* WO3 (P21/c), vanadium on the tungsten site: DD-RSH-CAM (remark: this charge state isn't settled) distance from the V atom to its nearest neighbour, O (charge +3) 1.61 Å, displacement of the V atom from the lattice site (charge +3) 0.74 Å, distance from the V atom to its nearest neighbour, O (charge +2) 1.61 Å, displacement of the V atom from the lattice site (charge +2) 0.57 Å, distance from the V atom to its nearest neighbour, O (charge -1) 1.60 Å, displacement of the V atom from the lattice site (charge -1) 0.25 Å